Simulation summary

| formula | symmetry | case | functional | remark | result |
|---|---|---|---|---|---|
| wurtzite AlN | P63mc | Be on Al's site next to a vacancy of Al, charge -1, spin 3/2, about Cs symmetry, nucleus: Al with 4 N at 1.85 to 1.90 Å, 3.79 Å from the atom with the most spin, mean of 2 alike | DD-PBE0 on HSE06 geometries | a state with opposed spins is lower; the ground state is unsure | ²⁷Al nuclear quadrupole coupling constant (NQCC) -3.47 MHz; N↑ − N↓ in the atom's Voronoi cell 0.000 electrons |
| alpha-Al2O3 | R-3c, rhombohedral | (Ge_Al + Mg_Al) complex, charge -1, spin 1/2, about C3 symmetry, nucleus: Al with 6 O at 1.83 to 1.99 Å, 2.83 Å from the atom with the most spin, mean of 3 alike | HSE | this charge is never the stable one | ²⁷Al nuclear quadrupole coupling constant (NQCC) 3.04 MHz; EFG asymmetry (V_xx − V_yy)/V_zz 0.33; N↑ − N↓ in the atom's Voronoi cell -0.001 electrons; l = 1 component of the spin population in the atom's PAW sphere -0.001 electrons |